Calculated properties

* wurtzite AlN, vanadium replacing Al, charge 0, spin 1, about C3v symmetry, nucleus: V with 4 N at 1.96 to 2.01 Å, part of the defect and with the most spin: DD-PBE0 on HSE06 geometries (remark: transition-metal guests' couplings missed their lab check; the orbital term is left out, and may be large) isotropic ⁵¹V hyperfine coupling constant -94.6 MHz, axial anisotropy (A_∥ − A_iso)/2 of the ⁵¹V hyperfine tensor 12.1 MHz